{"formula": "PdNiSi", "sg": "No. 216", "xc": "PBEsol", "density of states within about 0.2 eV of the Fermi level [states/eV per atom]": 0.583, "mean Fermi velocity [10⁵ m/s]": 6.940, "elastic constant C11 [GPa]": 193.4, "elastic constant C12 [GPa]": 160.7, "elastic constant C44 [GPa]": -6.94}